DFT results

With r2SCAN+rVV10, we obtain for a lone Mo adatom on the Ag-alloyed Cu(111) surface, with Ag in 25% of top-layer sites (remark: the added element's arrangement is assumed) a nearest-neighbor Cu distance at the saddle point of the minimum-barrier hop of 2.44 angstrom, a transition-state height above the clean surface's topmost atom, for the lowest-barrier hop of 1.79 angstrom, a Bader charge at the transition state for the most favourable hop of 0.43 e and a magnitude of the Hirshfeld atomic spin population N↑ − N↓ of the adatom at the easiest hop's saddle point of 4.37 Bohr magnetons.